vdW-DF3-opt1 predicts that the neutral Ag vacancy in PtPd9Ag2 [P4/mmm, no. 123] (24-atom cell) has a density of states within about 0.4 eV of the Fermi energy of 1.418 states/eV per atom.
r²SCAN predicts that Ta2CoAl3 [P63/mmc] has a density of states within about 0.4 eV of the Fermi energy of 0.656 states/eV per atom, a modulus of rigidity (Hill average) of 126.8 GPa, a VRH-averaged elastic modulus E of 310.2 GPa, a C11 of 343.7 GPa, a C12 of 94.20 GPa and a C13 of 112.8 GPa.
r²SCAN+SOC predicts that a neutral Ir vacancy in Y2IrIn [P4/mmm] (32-atom cell) has a density of states within about 0.4 eV of the Fermi energy of 0.504 states/eV per atom.
rev-vdW-DF2 predicts that neutral H in an interstitial position in W2TiMoS8 [Pmm2, no. 25] (24-atom cell) has a density of states within about 0.4 eV of the Fermi energy of 0.208 states/eV per atom.